| Compound | Space group | Functional | net magnetization [μB/atom] |
|---|---|---|---|
| Hf4AsSe3 | P-6m2 | DFT (PBEsol) | 0.00 |
| KAgTeO3 | R3c | r²SCAN+rVV10 | 0.00 |
| LuI2Br | C2/m | r²SCAN+rVV10 | 0.00 |
| Ru4LaCaB4 | P4/mmm | r²SCAN+rVV10 | 0.00 |
| scheelite-type yttrium vanadate | - | r²SCAN+rVV10 | 0.00 |
| polonium(IV) oxide | Fm-3m | r2SCAN meta-GGA | 0.00 |
| Bi2NiZr6 | P-62m | r2SCAN meta-GGA | 0.00 |
| tetragonal lithium metaborate | - | DFT (PBEsol) | 0.00 |